compound & case & theory & remark & energy change of the reaction (products minus reactants) [eV] \\
\hline
Si3≡Si• dangling bond near the HfSiO$_4$/Si(001) interface & 0.5 Å into the Si from interface 2, the lower (001) face of Si against HfSiO4, total charge 0, reaction: Si• + H2O → Si-OH + H & RPBE & one path at one site in one model; the released atom ends up bonded, not free; an end point may not be fully relaxed; the path dips below its start; the path dips below its end; not checked against measurements & -0.14 \\
•Ga≡N3 defect near the interface of SiO$_2$ on polar-face GaN & 0.7 Å into the GaN from interface 1, the Ga face, (0001), of GaN against SiO2, total charge 0, reaction: Ga• + H2S → Ga-SH + H & RPBE & one path at one site in one model; the released atom ends up bonded, not free; not checked against measurements & 0.65 \\
Si dangling bond with three Si back-bonds in the near-interface region of Si(001) covered by SiO$_2$, model 3 & 0.8 Å into the Si from interface 2, total charge 0, reaction: Si• + H2O → Si-OH + H & r2SCAN+rVV10 & one path at one site in one model; the bonds that change differ from those named; the released atom ends up bonded, not free; an end point may not be fully relaxed; the path dips below its end; the reactants have a lower arrangement; the products have a lower arrangement; not checked against measurements & 0.06 \\
a C dangling bond (backed by three Si) near the interface of SiO2 on the polar faces of 4H-SiC & 0.8 Å into the 4H-SiC from interface 2, the C face, (000-1), of 4H-SiC against SiO2, total charge 0, reaction: C-H + H2O → C-OH + H2 & r2SCAN & one path at one site in one model; not checked against measurements & 2.32 \\
Si3≡Si• dangling bond near the HfO$_2$/Si(001) interface & 0.7 Å into the Si from interface 2, the lower (001) face of Si against HfO2, total charge 0, reaction: among the atoms of Si-H + HCl, a step that breaks Si-H, O-H and Hf-Cl and forms Si-Cl, Hf-Cl, Hf-H and H-H & r2SCAN+rVV10 & one path at one site in one model; not checked against measurements & -0.14 \\
Ge3≡Ge• dangling bond near the SiO$_2$/Ge(001) interface & 0.7 Å into the Ge from interface 1, total charge 0, reaction: Ge• + HCl → Ge-Cl + H & r2SCAN & one path at one site in one model; the released atom ends up bonded, not free; an end point may not be fully relaxed; the reactants have a lower arrangement; not checked against measurements & -0.37 \\